DFT results

| Crystal | System | Theory | Remark | Result |
|---|---|---|---|---|
| a Si dangling bond (backed by one Ge, one O and one Si) near the interface of HfO2/SiO2 on Si0.5Ge0.5(001) strained to Si | 0.4 Å into the Si0.5Ge0.5 from interface 4, the lower (001) face of Si0.5Ge0.5 against SiO2, total charge 0, reaction: Si-H + H2O → Si-OH + H2 | RPBE + transition-state theory with a kT/h prefactor | one path at one site in one model; the products have a lower arrangement; not checked against measurements | log10 of the zero-point-corrected reverse rate per second (at 125 °C) -3.2; log10 of the zero-point-corrected reverse rate per second (at 400 °C) 3.6 |
| aqueous conversion of [Sn(HSO4)(H2O)4]⁺ (roughly square pyramidal, singlet, ligand bound by 1 sulfuryl O, protonated at sulfuryl O) to [Sn(HSO4)(H2O)3]⁺ (seesaw, singlet, ligand bound by 1 sulfuryl O, protonated at sulfuryl O) | balanced by liquid water; ligand, in any protonation state: sulfate | LC-ωPBE-D3(BJ)/SMD//B3LYP-D4 with no outer waters | not checked against measurements | standard Gibbs energy change at 25 °C -12.6 kJ/mol |